Within r2SCAN+rVV10, HF adsorbed on the hydroxylated monoclinic ZrO2 (-111) surface (4.5 bridging OH/nm²) (molecular adsorption, coverage 0.75 nm⁻²) (remark: at best metastable, as a reacted form is lower in r2SCAN+rVV10) is found to have a shortest bond length between an F atom of the adsorbate and an Zr atom of the surface of 2.26 Å, a minimum H-bond length, adsorbate F-H···O (H···acceptor distance) of 1.28 Å and a largest-magnitude change in F-H bond length on adsorption (signed) of 0.163 Å.